{"compound": "MoPdZn2", "space_group": "P4/mmm", "method": "WC", "N(E) within ~0.2 eV of EF [states/eV per atom]": 0.498, "average band velocity magnitude at EF [10⁵ m/s]": 5.540}
{"compound": "CaZrCo₂", "space_group": "#123", "method": "HLE17", "remark": "doubtful", "N(E) within ~0.2 eV of EF [states/eV per atom]": 0.534, "average band velocity magnitude at EF [10⁵ m/s]": 4.248}
{"compound": "CsRhF6", "space_group": "R-3", "method": "GAM", "N(E) within ~0.2 eV of EF [states/eV per atom]": 0.943, "spin polarization near EF [%]": -100, "largest atomic spin magnetic moment [μB]": 1.199}
{"compound": "MoTaW₄", "space_group": "#65", "method": "DFT-HSE06", "N(E) within ~0.2 eV of EF [states/eV per atom]": 0.281}
{"compound": "VNiGa", "space_group": "#107", "method": "DFT-PBEsol", "N(E) within ~0.2 eV of EF [states/eV per atom]": 0.690, "average band velocity magnitude at EF [10⁵ m/s]": 2.812, "G_Hill [GPa]": 80.80, "isotropic Young's modulus in the Voigt–Reuss–Hill (VRH) scheme [GPa]": 212.0, "single-crystal elastic constant C11 [GPa]": 267.8, "single-crystal elastic constant C12 [GPa]": 128.0}
{"compound": "LiRh₂Al", "space_group": "#225", "method": "DFT-HSE06", "N(E) within ~0.2 eV of EF [states/eV per atom]": 0.382, "average band velocity magnitude at EF [10⁵ m/s]": 8.977}
{"compound": "ScZr₄In", "space_group": "#65", "method": "DFT-HSE06", "N(E) within ~0.2 eV of EF [states/eV per atom]": 0.593}
{"compound": "Na₂TiCrSe₄", "space_group": "#10", "method": "DFT-PBEsol", "remark": "doubtful", "N(E) within ~0.2 eV of EF [states/eV per atom]": 0.435}
{"compound": "TaW", "space_group": "#129", "method": "DFT-r2SCAN", "N(E) within ~0.2 eV of EF [states/eV per atom]": 0.623, "average band velocity magnitude at EF [10⁵ m/s]": 6.917, "G_Hill [GPa]": 98.88, "isotropic Young's modulus in the Voigt–Reuss–Hill (VRH) scheme [GPa]": 262.6, "single-crystal elastic constant C11 [GPa]": 410.2, "single-crystal elastic constant C12 [GPa]": 186.1}
{"compound": "NbV₂N", "space_group": "#12", "method": "DFT-HSE06", "N(E) within ~0.2 eV of EF [states/eV per atom]": 0.361, "average band velocity magnitude at EF [10⁵ m/s]": 4.255}
{"compound": "Zr₃Cd₃Cu₂", "space_group": "#189", "system": "keeping the Zr₃Au₃Cu₂ lattice", "method": "DFT-HSE06", "N(E) within ~0.2 eV of EF [states/eV per atom]": 0.832}
{"compound": "AuPAs", "space_group": "P3m1", "method": "DFT-PBEsol", "N(E) within ~0.2 eV of EF [states/eV per atom]": 0.399}